monoclinic Ag2CuSn (Pm) was studied in PBE (remark: doubtful: it includes the strain energy of another functional's geometry), where its ΔEf equals 0.1 eV/atom. orthorhombic YInOSe (Pmm2) was studied in PBE, where its ΔEf equals -1.6 eV/atom. monoclinic Ga3AlN2SbP (Cm) (1/1 SL) was studied in MACE-MPA-0 (machine-learned potential), where its ΔEf equals -0.2 eV/atom. Within PBE, monoclinic Fe2MnNiB4 (Pm) (1/1 SL) (remark: doubtful: it includes the strain energy of another functional's geometry) is found to have a ΔEf of -0.4 eV/atom. Within MACE-MPA-0 (machine-learned potential), orthorhombic Na2GeO3 (Cmc2_1) is found to have a ΔEf of -1.9 eV/atom. monoclinic Pt2NiPdGe2Si2 (Pm) (1/1 SL) was studied in PBEsol, where its ΔEf equals -0.6 eV/atom. orthorhombic SnPbCSi (Pmm2) (1/1 SL) was studied in LDA, where its ΔEf equals 0.9 eV/atom. orthorhombic Fe2NiB3 (Cmcm) was studied in PBE, where its ΔEf equals -0.3 eV/atom. rhombohedral BiAlO3 (R3c) was studied in RPBE (remark: doubtful: it includes the strain energy of another functional's geometry), where its ΔEf equals -1.8 eV/atom. tetragonal ZnCdO2 (P4/mmm) was studied in PBEsol, where its ΔEf equals -1.1 eV/atom. Within BLYP, a two-dimensional structure of InS (remark: doubtful: it includes the strain energy of another functional's geometry) is found to have a ΔEf of -0.6 eV/atom. Within PET-OMat-S (machine-learned potential), tetragonal SnGeSTe (P4mm) is found to have a ΔEf of -0.2 eV/atom. CoNiTa4 (P4/mmm) (1 + 1 superlattice) was studied in PBEsol, where its ΔEf equals 0.3 eV/atom. Within r2SCAN+rVV10, monoclinic Hf2CN (C2/m) (remark: doubtful: it includes the strain energy of another functional's geometry) is found to have a ΔEf of -1.6 eV/atom. trigonal Mn3Fe3SnGe (P3m1) (2/2 SL) was studied in PBEsol (remark: doubtful), where its ΔEf equals 0.0 eV/atom. trigonal AgCu2Sn (P3m1) was studied in PBE+D3(BJ)+SOC (remark: doubtful: it includes the strain energy of another functional's geometry), where its ΔEf equals 0.2 eV/atom. A two-dimensional structure of TaSe2 was studied in PBE+D3(BJ), where its ΔEf equals -0.7 eV/atom. Within PET-OMat-S (machine-learned potential), hexagonal CdB (P6_3/mmc) is found to have a ΔEf of 0.5 eV/atom. trigonal AgNiPdSn (P3m1) was studied in PET-OMat-S (machine-learned potential), where its ΔEf equals 0.0 eV/atom. tetragonal Nb6InPt (P-4m2) (2/2 SL) was studied in r²SCAN, where its ΔEf equals -0.3 eV/atom. Within PBEsol, Cs2IBr (Pmma) (4 + 4 superlattice) is found to have a ΔEf of -1.8 eV/atom. hexagonal LaCeBr6 (P-6) was studied in PBE, where its ΔEf equals -2.0 eV/atom. Within LDA, tetragonal HfCo2Si (P4/mmm) is found to have a ΔEf of -0.6 eV/atom. A two-dimensional structure of CdF2 was studied in PET-MAD-S 1.6 (machine-learned potential) (remark: doubtful: it includes the strain energy of another functional's geometry), where its ΔEf equals -2.4 eV/atom.